Computed values

At the SCAN level, MgOS$_5$V$_2$ (Cm) (remark: doubtful: it includes the strain energy of another functional's geometry) shows an energy of mixing from MgV2O6 and MgV2S6 in the C2/m structure of 37.53 meV/atom.